Calculated properties

Within r2SCAN, the perfect screw dislocation in GaAs (space group F-43m) (Burgers vector 1/2⟨110⟩, line along ⟨110⟩, lowest core structure found, dipole array with cores 20 Å apart) (remark: not checked against measurements; a split core, whose energy depends on the cell; the lowest core is split in two, so its energy depends on the cell) is found to have a core energy (core radius b) of 0.377 eV/Å and a line energy (core and elastic parts) of 0.764 eV/Å.